Compound & Symmetry & Case & Functional & Band-edge margin for hydrogen production at pH 7 with the HSE06 hybrid functional [eV] & OER driving force of photogenerated holes at pH 7 from HSE06 [eV] & HSE06 limiting driving force for water splitting at pH 7 on the most stable surface [eV] \\
\hline
copper aluminum disulfide (010) & #26 & against: water & band alignment (HSE06, as a correction to r²SCAN+rVV10) & 1.33 & 0.56 & 0.56 \\